Relaxed structures from a DFT study of SiCl4 adsorbed on Si-terminated tetragonal WSi2(112) precovered with 2.4 O per nm²

They can include metastable forms and reference structures, such as a clean host or a free molecule. Learned potentials proposed many of the starting structures, and made any amorphous part.

A slab (Cl4O3Si61W24), relaxed in rev-vdW-DF2 with the first 48 atoms held:
92
Lattice="12.8777 0 0 -3.2607 9.6582 0 0 0 27.5" pbc="T T F"
Si 3.079 3.092 6
Si 9.518 3.092 6
Si -0.154 6.311 6
Si 6.285 6.311 6
Si 3.051 9.531 6
Si 9.49 9.531 6
Si 5.51 2.3 6.67
Si 11.949 2.3 6.67
Si 2.276 5.519 6.67
Si 8.715 5.519 6.67
Si -0.957 8.739 6.67
Si 5.482 8.739 6.67
W 1.479 1.485 7.322
W 7.918 1.485 7.322
W 4.685 4.705 7.322
W 11.124 4.705 7.322
W 1.451 7.924 7.322
W 7.89 7.924 7.322
Si 3.887 0.671 7.973
Si 10.326 0.671 7.973
Si 0.654 3.89 7.973
Si 7.093 3.89 7.973
Si 3.86 7.109 7.973
Si 10.299 7.109 7.973
Si 3.085 3.098 8.643
Si 9.524 3.098 8.643
Si -0.148 6.317 8.643
Si 6.29 6.317 8.643
Si 3.057 9.537 8.643
Si 9.496 9.537 8.643
W 5.493 2.283 9.294
W 11.932 2.283 9.294
W 2.26 5.503 9.294
W 8.699 5.503 9.294
W -0.973 8.722 9.294
W 5.465 8.722 9.294
Si 1.462 1.468 9.946
Si 7.901 1.468 9.946
Si 4.668 4.688 9.946
Si 11.107 4.688 9.946
Si 1.435 7.907 9.946
Si 7.874 7.907 9.946
Si 3.893 0.676 10.616
Si 10.332 0.676 10.616
Si 0.66 3.896 10.616
Si 7.099 3.896 10.616
Si 3.866 7.115 10.616
Si 10.304 7.115 10.616
W 3.074 3.092 11.282
W 9.507 3.079 11.292
W -0.147 6.311 11.329
W 6.275 6.306 11.278
W 3.056 9.522 11.256
W 9.499 9.542 11.329
Si 5.516 2.307 11.868
Si 11.952 2.266 11.915
Si 2.258 5.515 11.887
Si 8.679 5.523 11.875
Si 5.465 8.747 11.854
Si -0.974 8.712 12.011
Si 1.505 1.5 12.642
Si 11.091 4.664 12.629
Si 1.503 7.937 12.587
Si 7.911 1.43 12.739
Si 7.875 7.913 12.717
Si 4.68 4.651 12.764
W 3.967 0.697 13.155
W 10.321 0.703 13.159
W 0.669 3.947 13.214
W 7.136 3.911 13.203
W 3.886 7.131 13.175
W 10.278 7.096 13.151
Si 3.066 2.967 13.915
Si 9.534 3.014 13.932
Si 6.3 6.243 13.89
Si 3.042 9.436 13.88
Si -0.378 6.189 14.045
Si 5.799 2.134 14.347
Si 2.58 5.329 14.342
Si 5.707 8.569 14.331
Si -3.041 9.23 14.31
Si 11.935 2.458 14.424
Si 9.01 5.35 14.36
Si -0.522 8.812 14.639
O 11.893 0.711 14.773
O 0.118 7.357 15.204
O -1.845 9.451 15.477
Cl 7.851 8.267 17.273
Cl 9.17 1.323 17.366
Cl -0.457 1.588 18.03
Si 10.783 0.396 18.207
Cl 10.402 0.048 20.175

A slab (Cl4O3Si61W24), relaxed in rev-vdW-DF2 with the first 48 atoms held:
92
Lattice="12.8777 0 0 -3.2607 9.6582 0 0 0 27.5" pbc="T T F"
Si 3.079 3.092 6
Si 9.518 3.092 6
Si -0.154 6.311 6
Si 6.285 6.311 6
Si 3.051 9.531 6
Si 9.49 9.531 6
Si 5.51 2.3 6.67
Si 11.949 2.3 6.67
Si 2.276 5.519 6.67
Si 8.715 5.519 6.67
Si -0.957 8.739 6.67
Si 5.482 8.739 6.67
W 1.479 1.485 7.322
W 7.918 1.485 7.322
W 4.685 4.705 7.322
W 11.124 4.705 7.322
W 1.451 7.924 7.322
W 7.89 7.924 7.322
Si 3.887 0.671 7.973
Si 10.326 0.671 7.973
Si 0.654 3.89 7.973
Si 7.093 3.89 7.973
Si 3.86 7.109 7.973
Si 10.299 7.109 7.973
Si 3.085 3.098 8.643
Si 9.524 3.098 8.643
Si -0.148 6.317 8.643
Si 6.29 6.317 8.643
Si 3.057 9.537 8.643
Si 9.496 9.537 8.643
W 5.493 2.283 9.294
W 11.932 2.283 9.294
W 2.26 5.503 9.294
W 8.699 5.503 9.294
W -0.973 8.722 9.294
W 5.465 8.722 9.294
Si 1.462 1.468 9.946
Si 7.901 1.468 9.946
Si 4.668 4.688 9.946
Si 11.107 4.688 9.946
Si 1.435 7.907 9.946
Si 7.874 7.907 9.946
Si 3.893 0.676 10.616
Si 10.332 0.676 10.616
Si 0.66 3.896 10.616
Si 7.099 3.896 10.616
Si 3.866 7.115 10.616
Si 10.304 7.115 10.616
W 3.072 3.085 11.277
W 9.522 3.092 11.294
W -0.162 6.297 11.259
W 3.053 9.543 11.316
W 9.488 9.529 11.277
W 6.297 6.319 11.358
Si 5.491 2.287 11.884
Si 11.958 2.282 11.865
Si 2.273 5.504 11.862
Si 8.696 5.513 11.914
Si -0.95 8.736 11.869
Si 5.451 8.721 11.949
Si 7.921 1.523 12.591
Si 7.918 7.942 12.632
Si 4.646 4.705 12.748
Si 11.127 4.684 12.689
Si 1.396 7.871 12.691
Si 1.46 1.459 12.755
W 3.948 0.676 13.207
W 10.345 0.693 13.195
W 0.687 3.907 13.191
W 7.102 3.889 13.16
W 3.835 7.123 13.155
W 10.364 7.126 13.159
Si 3.025 3.106 13.894
Si 9.439 3.054 13.922
Si -0.218 6.311 13.887
Si 9.412 9.478 13.902
Si 2.898 9.318 14.026
Si 6.465 6.088 14.201
Si 11.864 2.48 14.326
Si 5.348 2.568 14.363
Si 8.949 5.516 14.44
Si 2.097 5.762 14.361
Si -1.079 8.966 14.364
Si 5.48 8.997 14.527
O 5.368 7.273 14.812
O 7.363 0.043 15.198
O 7.714 6.246 15.349
Cl 8.668 2.491 17.324
Cl 10.934 4.931 17.334
Cl 11.884 1.769 17.74
Si 10.414 3.129 18.146
Cl 10.214 3.325 20.159

A slab (Cl4O3Si61W24), relaxed in rev-vdW-DF2 with the first 48 atoms held:
92
Lattice="12.8777 0 0 -3.2607 9.6582 0 0 0 27.5" pbc="T T F"
Si 3.079 3.092 6
Si 9.518 3.092 6
Si -0.154 6.311 6
Si 6.285 6.311 6
Si 3.051 9.531 6
Si 9.49 9.531 6
Si 5.51 2.3 6.67
Si 11.949 2.3 6.67
Si 2.276 5.519 6.67
Si 8.715 5.519 6.67
Si -0.957 8.739 6.67
Si 5.482 8.739 6.67
W 1.479 1.485 7.322
W 7.918 1.485 7.322
W 4.685 4.705 7.322
W 11.124 4.705 7.322
W 1.451 7.924 7.322
W 7.89 7.924 7.322
Si 3.887 0.671 7.973
Si 10.326 0.671 7.973
Si 0.654 3.89 7.973
Si 7.093 3.89 7.973
Si 3.86 7.109 7.973
Si 10.299 7.109 7.973
Si 3.085 3.098 8.643
Si 9.524 3.098 8.643
Si -0.148 6.317 8.643
Si 6.29 6.317 8.643
Si 3.057 9.537 8.643
Si 9.496 9.537 8.643
W 5.493 2.283 9.294
W 11.932 2.283 9.294
W 2.26 5.503 9.294
W 8.699 5.503 9.294
W -0.973 8.722 9.294
W 5.465 8.722 9.294
Si 1.462 1.468 9.946
Si 7.901 1.468 9.946
Si 4.668 4.688 9.946
Si 11.107 4.688 9.946
Si 1.435 7.907 9.946
Si 7.874 7.907 9.946
Si 3.893 0.676 10.616
Si 10.332 0.676 10.616
Si 0.66 3.896 10.616
Si 7.099 3.896 10.616
Si 3.866 7.115 10.616
Si 10.304 7.115 10.616
W 3.076 3.091 11.273
W 9.519 3.103 11.315
W -0.148 6.311 11.297
W 6.277 6.305 11.277
W 3.045 9.516 11.259
W 9.503 9.539 11.358
Si 5.516 2.299 11.869
Si 11.918 2.283 11.95
Si 2.284 5.504 11.879
Si 8.698 5.505 11.883
Si -0.975 8.733 11.914
Si 5.478 8.722 11.862
Si 1.509 1.506 12.632
Si 11.128 4.742 12.592
Si 7.863 1.432 12.689
Si 1.457 7.899 12.693
Si 7.852 7.923 12.747
Si 4.665 4.679 12.756
W 3.954 0.689 13.153
W 10.301 0.684 13.153
W 0.675 3.914 13.198
W 7.155 3.895 13.207
W 3.891 7.126 13.192
W 10.308 7.106 13.159
Si 3.007 3.039 13.894
Si -0.229 6.272 13.93
Si 6.232 6.327 13.894
Si 2.987 9.531 13.886
Si 9.365 2.877 14.027
Si 9.669 9.307 14.189
Si 5.394 2.518 14.365
Si 2.209 5.681 14.361
Si 8.556 5.785 14.361
Si -0.716 8.731 14.434
Si 5.302 8.985 14.361
Si 11.947 2.555 14.527
O 11.836 0.831 14.812
O 10.569 3.259 15.195
O -1.956 9.469 15.331
Cl 2.104 2.469 17.32
Cl 0.559 9.263 17.572
Si 2.385 0.783 18.433
Cl -2.618 9.413 18.61
Cl 3.04 1.324 20.284

A slab (O3Si60W24), relaxed in rev-vdW-DF2 with the first 48 atoms held:
87
Lattice="12.8777 0 0 -3.2607 9.6582 0 0 0 27.5" pbc="T T F"
Si 3.079 3.092 6
Si 9.518 3.092 6
Si -0.154 6.311 6
Si 6.285 6.311 6
Si 3.051 9.531 6
Si 9.49 9.531 6
Si 5.51 2.3 6.67
Si 11.949 2.3 6.67
Si 2.276 5.519 6.67
Si 8.715 5.519 6.67
Si -0.957 8.739 6.67
Si 5.482 8.739 6.67
W 1.479 1.485 7.322
W 7.918 1.485 7.322
W 4.685 4.705 7.322
W 11.124 4.705 7.322
W 1.451 7.924 7.322
W 7.89 7.924 7.322
Si 3.887 0.671 7.973
Si 10.326 0.671 7.973
Si 0.654 3.89 7.973
Si 7.093 3.89 7.973
Si 3.86 7.109 7.973
Si 10.299 7.109 7.973
Si 3.085 3.098 8.643
Si 9.524 3.098 8.643
Si -0.148 6.317 8.643
Si 6.29 6.317 8.643
Si 3.057 9.537 8.643
Si 9.496 9.537 8.643
W 5.493 2.283 9.294
W 11.932 2.283 9.294
W 2.26 5.503 9.294
W 8.699 5.503 9.294
W -0.973 8.722 9.294
W 5.465 8.722 9.294
Si 1.462 1.468 9.946
Si 7.901 1.468 9.946
Si 4.668 4.688 9.946
Si 11.107 4.688 9.946
Si 1.435 7.907 9.946
Si 7.874 7.907 9.946
Si 3.893 0.676 10.616
Si 10.332 0.676 10.616
Si 0.66 3.896 10.616
Si 7.099 3.896 10.616
Si 3.866 7.115 10.616
Si 10.304 7.115 10.616
W 3.073 3.091 11.282
W 9.508 3.078 11.293
W -0.146 6.31 11.328
W 6.275 6.308 11.279
W 3.057 9.522 11.254
W 9.498 9.542 11.327
Si 5.516 2.308 11.866
Si 11.952 2.264 11.916
Si 2.258 5.514 11.888
Si 8.678 5.524 11.873
Si 5.466 8.747 11.863
Si -0.974 8.711 12.015
Si 1.506 1.5 12.641
Si 11.093 4.661 12.629
Si 1.504 7.936 12.584
Si 7.913 1.429 12.734
Si 7.876 7.914 12.714
Si 4.678 4.651 12.765
W 3.969 0.697 13.154
W 10.322 0.702 13.166
W 0.669 3.947 13.215
W 7.135 3.912 13.201
W 3.886 7.13 13.173
W 10.277 7.094 13.15
Si 3.068 2.967 13.914
Si 9.532 3.012 13.933
Si 6.296 6.238 13.892
Si 3.044 9.434 13.878
Si -0.377 6.191 14.044
Si 5.805 2.131 14.34
Si 2.581 5.331 14.344
Si -3.031 9.222 14.321
Si 11.944 2.443 14.424
Si 9.02 5.343 14.352
Si 5.721 8.555 14.352
Si -0.504 8.816 14.646
O 11.905 0.699 14.784
O 0.129 7.356 15.201
O -1.832 9.444 15.482
